With r2SCAN meta-GGA, we obtain for AuSn8Sb (#21) (biaxial ε∥ = +0.75%, (001) plane) a longest distance from Au to its first shell of neighbours of 2.957 Å and a strain normal to the (001) plane of -0.788 %.